At the r²SCAN level, Fr4HgAsP (P21/m) shows a mixing energy relative to Fr4HgP2 and Fr4HgAs2 in the R-3m structure of 0.344 meV atom⁻¹.